crystal; system; method; shortest bond length between an O atom of the adsorbate and an Co atom of the surface [Å]
Si(nPr)(OMe)3 adsorbed on bare Co(0001); coverage 0.68 per nm², intact; rev-vdW-DF2; 2.19